Computed values

crystal & system & method & remark & q for E_VBM ≤ E_F ≤ E_CBM in a-In₂O₃ [e] \\
\hline
an O vacancy with added 2 F near the interface of amorphous HfO2 on amorphous In2O3 & 5.4 Å into the amorphous HfO2 from interface 1 & DFT (r2SCAN) & one site in one model; shallow levels aren't counted & 0.00 \\